Calculated properties

According to ωB97M-V/SMD//B3LYP-D4, the aqueous cleavage of the Si-N bond of Si(NH2)3-N(SiH3)2 (a cluster model of silicon nitride) by H3PO4 with H3O⁺ (3 further explicit waters, etchant at 1 mol/L, its parts already together, associative path) (remark: this method missed its lab check) has a relative Gibbs energy of intermediate 4 (adduct, 25 °C, separated reactants taken as zero) of -142.3 kJ mol⁻¹, a TS5 Gibbs energy minus the sum of the isolated reactant Gibbs energies (3 H transfers, T = 25 °C) of -83.9 kJ mol⁻¹, a G(fifth intermediate, adduct) − G(separated reactants) at 25 °C of -115.3 kJ mol⁻¹, a free-energy change at 25 °C on going from the separated reactants to the sixth transition state (cleavage of the Si-N bond) of -94.3 kJ mol⁻¹ and a ΔG of the product complex vs. separated reactants (25 °C) of -117.3 kJ mol⁻¹.
At the LAK on r²SCAN geometries level, an O atom (bonded to 2 In and 1 Zn at 1.95 to 2.19 Å) in amorphous InGaZnO4 of low density (5.24 g/cm³) (defect-free, quenched sample 1) (remark: such values missed their lab check; a learned potential made the glass) shows a ¹⁷O quadrupole coupling C_Q (eQV_zz/h) of 4.34 MHz.